Simulation summary

| formula | symmetry | system | method | result | lab value |
|---|---|---|---|---|---|
| trigonal PbAl$_2$ZrO$_6$ | P$\bar{3}$m1 | (10$\bar{1}$0) slab, film thickness 6.0 Å | r2SCAN meta-GGA | surface formation energy 0.33 J m⁻² | - |
| pyrochlore La$_2$Sn$_2$O$_7$ | - | Te$_{\mathrm{Sn}}$ center, 1 out of 8 | DD-r2SCANH | calculated largest gap near E$_F$ 3.626 eV; calculated gap between the highest occupied and lowest unoccupied levels 3.626 eV | undoped La2Sn2O7 (pyrochlore, Fd-3m): band gap 4.3 eV |
| rhombohedral V$_2$CS | R$\bar{3}$m | Vac$_{\mathrm{V}}^{0}$ center, 28-atom simulation cell | r2SCAN meta-GGA | DOS near E$_F$ (about ±0.4 eV) 0.572 states/eV per atom | - |
| hexagonal Y$_2$SnC | P6$_3$/mmc | (11$\bar{2}$0) slab, film thickness 9.0 Å | DFT (PBEsol) | DOS near E$_F$ (about ±0.2 eV) 0.396 states/eV per atom | - |